First-principles data

At the DFT (r2SCAN) level, a neutral vacant Ge site (4-fold site) in lanthanum hafnium rhodium germanide (La$_2$HfRh$_4$Ge$_3$) [P$\bar{4}$m2] (30-atom cell, from the pure elements) shows an energy of formation of 3.01 eV.

At the DFT (r2SCAN) level, a neutral vacant Ba site in barium palladium gold silicide (Ba$_2$PdAu$_6$Si) [R$\bar{3}$m] (30-atom cell) shows a DOS within ~0.4 eV of E$_F$ of 0.316 states/eV per atom.

At the PBEsol+SOC level, MoNi5 [F-43m] shows a DOS within ~0.4 eV of E$_F$ of 0.996 states/eV per atom.

At the hybrid DFT (HSE06) level, the (110) facet of Zr-Zn-In compound Zr$_3$ZnIn$_2$ [P4/mmm] (8.7 Å film) shows an E$_{vac}$ − E$_F$ of 3.93 eV.

According to SCAN, KSnFBr$_2$ [P2$_1$/m] has a directional harmonic mean hole mass ⟨1/m$_h$*⟩⁻¹ of 1.054 m₀.

According to DFT (PBEsol), the (0001) facet of Zr-Zn compound ZrZn$_3$ [P6$_3$/mmc] (8.6 Å film) has a DOS within ~0.2 eV of E$_F$ of 0.540 states/eV per atom.

According to DFT (PBEsol), TiMoCN [P3] has a DOS within ~0.4 eV of E$_F$ of 0.417 states/eV per atom.

At the DFT (PBEsol) level, the (010) facet of lanthanum gallium germanide (La$_3$Ga$_3$Ge) [Imm2] (6.6 Å film) shows a theoretical band gap E$_g$ of 0.00 eV.

According to MACE-MPA-0 (machine-learned potential), Ca2LaYGa4Si2Ge2 [C2/m] has a bulk modulus of 59 GPa.

At the DFT (r2SCAN) level, a neutral vacant Cu site (8-fold site) in Mg-Cu compound MgCu$_5$ [P6/mmm] (36-atom cell) shows a DOS within ~0.4 eV of E$_F$ of 0.331 states/eV per atom.

At the hybrid DFT (HSE06) level, a (0001) film of Mg4PdAu2 (about 15 Å thick (on the ordered crystal's own axes), with Al for the outermost Mg) shows a DOS within ~0.2 eV of E$_F$ of 0.238 states/eV per atom.

According to DFT (r2SCAN), S at the As position in In$_4$NPAs$_2$ [P$\bar{4}$2m] (1 in 8) has a substitution energy E$_{sub}$ of -0.93 eV.